When Ti2Ni (I4/mcm, no. 140) is calculated with BEEF-vdW, the mean density of states in a window of roughly ±0.2 eV centred on E_F is 1.515 states/eV per atom.

We ran HISS on rock-salt ScSe (Fm-3m) and found that its computed energy band gap is 0.00 eV.

We ran DFT (PBEsol) on the (0001) surface of Fe2Ni7 (P-31m) (18.1 Å film) and found that its surface energy σ is 2.19 J m⁻².

When KScSeTe (R3m, no. 160) is calculated with HSE06 hybrid DFT, the computed energy band gap is 1.70 eV.

We ran HLE17 on a neutral vacant titanium site (VTi) in TiNb2Al2 (P4/mbm, no. 127) (30-atom supercell) and found that its mean density of states in a window of roughly ±0.4 eV centred on E_F is 0.871 states/eV per atom.

When the PtNi3(11-20) surface (R-3m, no. 166) (3.9 Å slab) is calculated with PBEsol+SOC, the work function Φ is 4.88 eV.

When the TaPt5(010) surface (Cmmm, no. 65) (11.8 Å slab) is calculated with HSE12, the mean density of states in a window of roughly ±0.2 eV centred on E_F is 0.450 states/eV per atom.

When Mo substituting for In in YInO3 (P63cm) (1 in 6) is calculated with r2SCAN meta-GGA (remark: doubtful: the result may have an error that comes from the set-up or the analysis), the highest spin moment of any atom is 0.555 μ_B.

When Zn substituting for Ga in GaNbO4 (I-4) (1 in 4) is calculated with vdW-DF-cx, the total spin moment m_s of the cell is 0.999 μ_B and the highest spin moment of any atom is 0.110 μ_B.

When Al substituting for Si (site 2 of 2) in CaPd3Si2 (Imm2) (1 in 12) is calculated with DFT (PBEsol), the mean density of states in a window of roughly ±0.4 eV centred on E_F is 0.366 states/eV per atom.

We ran DFT (PBEsol) on substitutional cobalt on the nickel site (CoNi) in Y2NiAl4Si2 (C2/m, no. 12) (substitution level 1/4) and found that its mean density of states in a window of roughly ±0.4 eV centred on E_F is 0.314 states/eV per atom.

We ran r2SCAN meta-GGA on the TiAl(010) surface (Pmma, no. 51) (13.5 Å slab) and found that its mean density of states in a window of roughly ±0.2 eV centred on E_F is 0.985 states/eV per atom.

We ran r2SCAN meta-GGA on the Ta3Cu2Al3(11-20) surface (P3m1, no. 156) (6.5 Å slab) and found that its mean density of states in a window of roughly ±0.2 eV centred on E_F is 0.562 states/eV per atom.

When a neutral vacant nitrogen site (VN) (next to 2 Ge, 1 Hf and 1 Si) in HfGe3Si2N8 (R3m, no. 160) (supercell size: 28 atoms, reference: pure elements) is calculated with optB88-vdW (remark: doubtful: it includes the strain energy of another functional's geometry), the ΔE_f is 2.77 eV.

When a neutral vacant oxygen site (VO) (site 2 of 5) in CrPO5 (Cc, no. 9) (28-atom supercell) is calculated with HSE06 hybrid DFT, the computed HOMO-LUMO energy gap ΔE_HL is 1.694 eV, the total spin moment m_s of the cell is 6 μ_B and the highest spin moment of any atom is 2.474 μ_B.

When Na5AsO4Te (P4/nmm, no. 129) is calculated with DFT (PBEsol), the computed energy band gap is 2.34 eV.

When the La4InGa2(10-11) surface (R-3m, no. 166) (13.4 Å slab) is calculated with r2SCAN+SOC, the surface energy σ is 0.86 J m⁻².

When a neutral vacant platinum site (VPt) in PtSeTe (P21/m, no. 11) (24-atom supercell) is calculated with DFT (PBEsol), the mean density of states in a window of roughly ±0.4 eV centred on E_F is 0.373 states/eV per atom.

When the orthorhombic-I HfO2(010) surface (Pbca, no. 61) (15.0 Å slab) is calculated with r2SCAN+SOC, the ionization potential is 7.40 eV.

When a neutral vacant nitrogen site (VN) (site 2 of 2) in Sc4InN3 (P63/mmc, no. 194) (48-atom supercell) is calculated with HSE06 hybrid DFT, the mean density of states in a window of roughly ±0.4 eV centred on E_F is 0.246 states/eV per atom.

When substitutional antimony on the cobalt site (SbCo) in Heusler Co2FeSi (substitution level 1/16) is calculated with HSE06 hybrid DFT, the mean density of states in a window of roughly ±0.4 eV centred on E_F is 0.127 states/eV per atom, the degree of spin polarisation around E_F is 56.10 % and the highest spin moment of any atom is 3.404 μ_B.

We ran DFT-LDA on a 2D slab of Sn2PtS4Se2 (remark: doubtful) and found that its electron affinity (EA) is 5.11 eV.

We ran DFT (PBEsol) on LiAgLu2Te4 (P2/m, no. 10) and found that its alloy formation enthalpy from the P-3m1 parent compounds LiLuTe2 and AgLuTe2 is 2.616 meV atom⁻¹.

We ran DFT (PBEsol) on Sr2Ca2SbBiO (I4mm, no. 107) and found that its elastic Debye temperature θ_D is 271.5 K.